Calculated properties

We ran DD-PBE0 on HSE06 geometries on Al on C's site next to interstitial C in C (Fd-3m) (charge 0, spin 1/2, about C1 symmetry, nucleus: C with 4 C at 1.50 to 1.56 Å, 2.18 Å from the atom with the most spin) and found that its ¹³C isotropic hyperfine parameter a_iso is 45.3 MHz, its dipolar ¹³C hyperfine coupling constant T (A∥ = a_iso + 2T) is 4.12 MHz and its spin density integrated over the atom's Voronoi cell is 0.035 electrons.
When a free-standing 0.42 nm thick (110) film of OsSi (Pm-3m) (2 atomic layers) is calculated with PBEsol on rescaled r2SCAN geometries (remark: not checked against measurements), the per-atom excess energy E_exc vs. bulk (0 K) is 0.887 eV/atom and the excess energy normalized by the nominal surface area at 0 K is 2.33 J/m².
We ran DFT-r2SCAN on tetragonal (P42/nmc) Hf0.25Zr0.75O2 with Sr on 3.12% of the cation sites and compensating vacancies on 1.56% of the O sites (stress-free, one quasi-random Zr24Hf7SrO63 cell) (remark: the same calculation in r2SCAN+rVV10 missed its lab check) and found that its energy above the polar orthorhombic phase (Pca2_1) is 27.7 meV per formula unit.
When thermal ALD of TiSi2 on Si-terminated C49-TiSi2(021) (axes a < c < b) from TiCpCl3, then SiH3Cl (doses: 10 Pa for 2 s then 100 Pa for 10 s, with 5 s purges) is calculated with a mean-field microkinetic model on r2SCAN+rVV10//rev-vdW-DF2 (worse than guessing on published processes) (remark: this model missed its lab check; the model has no sink for the precursor's carbon, so any that stays limits growth; saturation is unsure, as dense layers rebuild the surface; no growth of TiSi2; that may be false, as this functional puts deposition too far uphill), the net areal density of Si atoms added per cycle at 100 °C is 0.00 atoms/nm², the net areal density of Ti atoms added per cycle at 100 °C is 0.00 atoms/nm², the net areal density of Si atoms added per cycle at 200 °C is 0.00 atoms/nm² and the net areal density of Ti atoms added per cycle at 200 °C is 0.00 atoms/nm².
We ran r2SCAN+rVV10 on one Kr atom in amorphous Nb2O5 (at one cell's bottleneck, in a ring of 6 Nb and 6 O atoms, centred 1.84 Å from the nearest atom of the undisturbed glass, closest contact Kr to O 2.70 Å) (remark: a learned potential made the glass) and found that its distance covered in the barrier-crossing hop is 5.3 Å, its max. net displacement of a matrix atom in the diffusion jump is 0.6 Å, its E_m of that single hop from its higher-energy site (coarser settings) is 1.87 eV and its hopping barrier for that one jump from its deeper minimum, using coarser settings is 2.13 eV.
When the band of the antisymmetric Al-C stretch of CH3 bonded to Al (the lower in wavenumber of 2 such; 2 modes per cell) at the reacting site after the step O-SiMe3* + Al2Me6 → O-Al2Me5* + SiMe4 (earlier: SiMe3(NMe2) binds at O-H and loses NMe2 as HNMe2) on hydroxylated α-Al2O3(0001), with 15.3 bridging OH per nm² (1.4 nm² cell) is calculated with r2SCAN+rVV10 (remark: the product may have lower forms; less sure, as it couples to atoms that were held), the band composition (share of the assigned motion) is 31 %.
When the Zr-O bond-breaking reaction in aqueous etching of Zr silicate by the F⁻ ion (cluster model Zr(OSiH3)2(OH)-OSiH3) (3 further explicit waters, etchant at 1 mol/L, an alternative to the lowest path found, a path on which the metal first binds the new group) is calculated with r2SCAN-D4/SMD//B3LYP-D4 (remark: this method missed its lab check; the metal has fewer neighbors than in many solids, so may react far more easily than its film; the metal may hold too few waters; ωB97M-V's barriers on metals are below measured ones; forms with a further bridge, which can be much lower, were left out), the effective activation Gibbs energy at 25 °C (maximum rise above the lowest preceding minimum, reactants included) is 71.9 kJ/mol.
We ran B3LYP-D4/C-PCM on the intermediate in the aqueous cleavage of the Si-O bond of Si(OH)2F-OSiH3 (a cluster model of SiO2) by F⁻ (1 further explicit water, etchant at 1 mol/L, associative path; at this point: adduct) and found that its Si–O distance to the leaving group is 1.684 Å.
When a defect pair of substitutional N on the O site and substitutional Y on the Zr site in Hf1 O4 Zr1 (Pc) (polar orthorhombic phase, Hf and Zr in alternate (001) planes, charge +3, spin 1/2, on the O site with 1 Hf and 2 Zr at a mean 2.11 Å, about C1 symmetry, nucleus: N with 2 O at 1.33 to 1.35 Å, 2 Hf at 2.25 to 2.72 Å and 1 Y at 2.35 Å, part of the defect and with the most spin) is calculated with DFT-HSE06, the ¹⁴N HFC principal value A_ii (lowest in magnitude) is -2.81 MHz, the nitrogen-14 hyperfine interaction tensor eigenvalue with the middle absolute value is -4.39 MHz, the largest-magnitude principal value of the ¹⁴N hyperfine tensor is 99.2 MHz and the core spin-polarisation contribution to the ¹⁴N Fermi contact term is -33.6 MHz.
When a Ga atom (bonded to 3 O; to 4 O without the defect; 2.30 Å from the defect) at an O vacancy holding two H (charge +2; as one H on metal and a hydroxyl; the missing O was bonded to 3 Ga; nearest metals Ga at 1.8 Å, Ga at 1.8 Å, Ga at 2.3 Å, Ga at 2.9 Å and Ga at 3.3 Å) in a-Ga2O3 is calculated with DFT-r2SCAN (remark: not checked against measurements; a learned potential made the glass; without the cell's charged background, about 0.2 eV higher per unit of positive charge; with the core hole its sign may differ), the initial-state chemical shift of the Ga 1s binding energy from its mean in the defect-free film is 0.79 eV and the initial-state Ga 1s core-level shift (CLS) from the same atom's binding energy in the pristine structure is 1.03 eV.
We ran r2SCAN+rVV10 on Ga-doped zinc-blende Zn0.67Mg0.33O (4.17% of cation sites) with 2.08% compensating cation vacancies (stress-free, one quasi-random Zn29Mg16Ga2O48 cell) (remark: not checked against measurements) and found that its relative energy (wurtzite phase = 0) is 35.2 meV per formula unit.
We ran PBE0-D3(BJ)//ωB97X-D3(BJ) on the gas-phase formation of Sn(CH3O)2(CH3)2 and CH4 from Sn(CH3O)(CH3)3 and CH3OH by protonolysis (remark: the same calculation in ωB97M-V missed its lab check on activation energies) and found that its enthalpic barrier at 298 K from infinitely separated reactants along the singlet reaction path is 103.5 kJ/mol.
We ran DFT-HSE06 on (Sr, Nb) co-doped monoclinic HfO2 (P21/c) with 6.25% Sr and 12.5% Nb on the cation sites (stress-free, one quasi-random Hf26Nb4Sr2O64 cell) and found that its ε_r^S (static, mean) is 19.4, its lowest principal low-frequency permittivity at constant strain, electronic plus ionic is 15.5, its intermediate principal static κ at fixed strain is 20.8 and its largest principal low-frequency dielectric constant, clamped (fixed strain) is 22.0.
We ran r2SCAN ΔSCF on r2SCAN+rVV10 geometries on an Al atom (bonded to 2 C and Cl, and to O of the surface) of intact adsorbed AlMe2Cl on bare α-quartz SiO2(0001) surface closed by Si–O–Si bridges (coverage 0.70 per nm²) (remark: its lab check passed, but had no case like this; its calibration, in a metal, may not carry over) and found that its Al 2p3/2 binding energy (referenced to the vacuum level of the adsorbate-free surface, calibrated to one measured line) is 79.03 eV.
When the second transition state in the aqueous cleavage of the Si-O bond of SiF2-O in the ring SiF2O(SiH2O) (a cluster model of strained SiO2) by water (helped by H3PO4) (3 further explicit waters, etchant at 1 mol/L, associative path; at this point: Si-O breaks and 2 H transfers) is calculated with B3LYP-D4/C-PCM, the Si–O distance to the leaving group is 1.845 Å and the magnitude of the unstable-mode frequency is 618 cm-1.
When the reaction Si3H8* + F* → SiH3SiH2SiH2* + HF* on Si-terminated tetragonal WSi2(112) precovered with 14.5 F per nm² (1.24 nm² cell) is calculated with RPBE//rev-vdW-DF2 (remark: the surface itself rearranges; the layer rearranges into a lower form than its reference; the layer has a lower arrangement that the search missed; may include a further rebuilding of the surface), the E_act vs. separately adsorbed reactants is 2.12 eV.
When a defect pair of substitutional Sr on the Zr site and an O vacancy defect in monoclinic ZrO2 (charge -2, on the O site with 3 Zr at 2.05 to 2.16 Å, atom: O with 2 Zr at 1.96 to 2.06 Å and 1 Sr at 2.30 Å, 2.3 Å from the defect) is calculated with HSE06 ΔSCF on r2SCAN geometries (remark: such values missed their lab check), the O 1s BE shift referenced to the same crystallographic site in the pristine host is -0.95 eV and the O 1s binding energy minus its site-averaged value in the defect-free lattice is -1.20 eV.
We ran DFT-r2SCAN on an In atom (bonded to 5 O at 2.11 to 2.21 Å) in a-InGaZnO (In:Ga:Zn = 1:3:6) (defect-free, quenched sample 8) (remark: such values missed their lab check, which had only other elements; a learned potential made the glass) and found that its ¹¹⁵In NMR quadrupolar coupling parameter C_Q is 219 MHz and its EFG tensor asymmetry is 0.69.
We ran DFT-HSE06 on low-density a-InGaZnO4 containing one V_O, ρ = 4.75 g cm⁻³ (mean over 6 sites with 2 In + 1 Ga around the O site, Fermi level at the conduction band minimum, against ½O2) (remark: a learned potential made the glass; not checked against measurements) and found that its ΔE_f (charge +2) is 4.25 eV.
We ran harmonic transition-state theory on RPBE//rev-vdW-DF2 on the surface reaction SiH4(a) → SiH3(a) + H(a) on the Si termination of HfSi(210) (unit cell axes b < c < a) and found that its decadic logarithm of the forward rate coefficient in s⁻¹ at 200 °C is 11.3, its decadic logarithm of the forward rate coefficient in s⁻¹ at 300 °C is 11.7, its decadic logarithm of the forward rate coefficient in s⁻¹ at 400 °C is 11.9, its log10 of the backward rate constant in site⁻¹ s⁻¹ at 300 °C and unit coverages is 11.9 and its common logarithm of the reaction probability per molecule striking the surface from the gas at 300 °C is -0.2.
We ran BEEF-vdW on rev-vdW-DF2 geometries on an ordered monolayer of the carboxylic acid C13H26O2 (R-COOH → RCOO* + ½ H2, R = dodecyl) on bare RuAl(110) (3.19 molecules per nm², 2 per cell) (remark: this kind of calculation missed its lab check; r2SCAN+rVV10's magnetism here may be an artefact; such changes were mostly too negative) and found that its overlayer-induced change in work function ΔW is -0.97 eV.
When CH3CNCH(a) → CH2CNCH(a) + H(a) on CoSi2(110)-Co/Si is calculated with rev-vdW-DF2 (remark: this method missed its lab check), the reaction barrier measured from the adsorbed reactant is 0.63 eV.
We ran ωB97M-V/SMD//B3LYP-D4 on H2F3⁻-mediated Si–N bond breaking in the Si(NHSiH3)(NH2)2-NH2 cluster model of silicon nitride in water (3 further explicit waters, etchant at 1 mol/L, associative path) (remark: this method missed its lab check; ωB97M-V's Si-N barriers are far below those from measured etch rates) and found that its gas-phase electronic term ΔE‡_gas of the Gibbs energy of activation at 25 °C is 23.0 kJ/mol, its continuum solvation contribution to the Gibbs energy of activation at 25 °C is 22.5 kJ/mol, its ZPE contribution to ΔG‡ at 25 °C is -13.8 kJ/mol, its thermal enthalpy contribution to the Gibbs free energy of activation at 25 °C is 5.5 kJ/mol and its entropic contribution (−TΔS‡) to the Gibbs free energy of activation at 25 °C is -13.9 kJ/mol.
We ran r2SCAN ΔSCF on Mg on Al's site next to Y on Al's site in wurtzite AlN (P63mc) (charge -1, atom: Mg with 4 N at 2.00 to 2.06 Å, part of the defect) (remark: such values missed their lab check, which had only other elements; the frozen core may make Mg's shifts 10 to 20% too large) and found that its Mg 2p core-level binding energy shift relative to substitutional Mg on the Al site in charge state -1 is 0.01 eV, its Mg 2p initial-state CLS vs. Mg_Al (q = -1) is 0.05 eV and its final-state contribution to the Mg 2p core-level shift relative to Mg on the Al site in charge state -1 is -0.04 eV.
When a defect pair of substitutional Al on the Si site and substitutional Al on the Si site in sinoite (Si2N2O) (charge -1, spin 1/2, about C1 symmetry) is calculated with r2SCAN on HSE06 geometries, the total net spin on aluminum atoms is -0.01 electrons, the total net spin on nitrogen atoms is 0.94 electrons, the total net spin on oxygen atoms is 0.07 electrons and the total net spin on silicon atoms is 0.01 electrons.
When a single chromium adatom at a close-packed step of Ir(100) is calculated with RPBE (remark: the same calculation in r2SCAN+rVV10 missed its lab check on barriers), the diffusion barrier for hops on the terrace above the step is 0.740 eV, the migration barrier along the step bottom, by hopping is 0.628 eV, the step-edge exchange barrier for downward transport, referenced to the adatom at the upper edge is 1.221 eV and the ES barrier for descent by exchange, E_saddle(step) − E_saddle(terrace) is 0.529 eV.
When the reaction HfCp(NMe2)3 → Hf(C5H5)(NMe2)2* + NMe2* (dissociative adsorption) on bare Si(100), with buckled dimers (p(2×2)) (1.18 nm² cell) is calculated with rev-vdW-DF2//r2SCAN+rVV10 (remark: r2SCAN+rVV10 missed its lab check on barriers; a barrierless path may exist; a higher saddle may lie on the way; a lower path may exist; the saddle covers only a later part of the step; the saddle covers only part of the step), the energy barrier of the reverse step is 0.62 eV.
When the first transition state in the aqueous cleavage of the Si-H bond of Si(SiH3)2(OH)-H (a cluster model of silicon) by water (helped by H3PO4) (3 further explicit waters, etchant at 1 mol/L, associative path; at this point: Si-O forms and 2 H transfers) is calculated with B3LYP-D4/C-PCM, the Si–H distance to the leaving group is 1.545 Å, the magnitude of the unstable-mode frequency is 521 cm-1, the incipient Si–O bond length is 1.822 Å and the bond angle between the attacking and departing groups is 167 degrees.
We ran DFT-r2SCAN on a Zn atom (bonded to 4 O at 1.91 to 2.03 Å) in amorphous Ga-Zn mixed oxide with a molar Ga-to-Zn ratio of 1:5 (defect-free, quenched sample 7) (remark: such values missed their lab check; a learned potential made the glass) and found that its ⁶⁷Zn NQCC (C_Q) is -17.7 MHz and its EFG tensor asymmetry is 0.65.
We ran r2SCAN+rVV10 on a short-circuited metal-insulator-metal stack (metal: Mo(110), insulator: wurtzite Al0.67Sc0.33N(0001)) (8 cation planes thick, ordered alloy with zigzag chains of the rarer cation, bcc Mo strained to fit the film, abrupt single-domain model, with Sc in place of all the outermost cations at its top interface, polarized away from the top interface, planes counted from the interface that the polarization points away from) (remark: not checked against measurements) and found that its out-of-plane polar cation–anion displacement in cation layer 7 is 0.56 Å and its out-of-plane polar cation–anion displacement in cation layer 8 is 0.59 Å.
When a defect pair of substitutional Sc on the Si site and a Si-on-C antisite defect in 4H-SiC (4H polytype, charge +1, on the Si site with 4 C at 1.88 to 1.89 Å and the C site with 4 Si at 1.88 to 1.90 Å, atom: Si with 2 C at 2.02 to 2.46 Å, 3 Si at 2.10 to 2.22 Å and 1 Sc at 2.58 Å, part of the defect) is calculated with HSE06 ΔSCF on r2SCAN geometries (remark: such values missed their lab check; the frozen core may make Si's shifts 10 to 20% too large), the Si 2p binding energy minus its site-averaged value in the defect-free lattice is -0.31 eV.
We ran r2SCAN+rVV10 on the reaction Ge-Se + H2 → Ge-H + H-Se of one molecule with one Ge-Se bond in GeSe (amorphous) (at one 2.53 Å bond picked for a low transition state, with the attacked Ge bonded to 2 Se and 1 Ge, and the leaving Se to 2 Ge at an angle of 99° to the bond) (remark: this method missed its lab check on reaction energies; a learned potential made the glass) and found that its ΔG_r (T = 25 °C, p_i = 1 bar for every gas) is 1.12 eV, its ΔG_r (T = 400 °C, p_i = 1 bar for every gas) is 1.57 eV and its ΔG_r (T = 900 °C, p_i = 1 bar for every gas) is 2.16 eV.